Calculated properties

r²SCAN + SOC gives electrons in La3NS3 (Pnma) a peak thermoelectric power factor per relaxation time at 300 K of 3.4 ×10¹⁰ W/(m K² s), a peak thermoelectric power factor per relaxation time at 600 K of 9.3 ×10¹⁰ W/(m K² s) and a peak thermoelectric power factor per relaxation time at 900 K of 15 ×10¹⁰ W/(m K² s).

r²SCAN + SOC gives holes in PbS3 (P21/m) (remark: The undoped crystal's own electrons and holes change the coefficient by 10 μV/K or more up to 10¹⁸ per cm³ at 600 K and up to 10¹⁹ at 900 K, and the second set's often at heavier doping and lower temperature too. Those values hang on the gap, and on giving electrons and holes the same relaxation time. r2SCAN usually makes a gap too narrow. HSE06 gives these bands a gap of 0.60 eV) a peak thermoelectric power factor per relaxation time at 300 K of 3.9 ×10¹⁰ W/(m K² s), a peak thermoelectric power factor per relaxation time at 600 K of 11 ×10¹⁰ W/(m K² s) and a peak thermoelectric power factor per relaxation time at 900 K of 22 ×10¹⁰ W/(m K² s).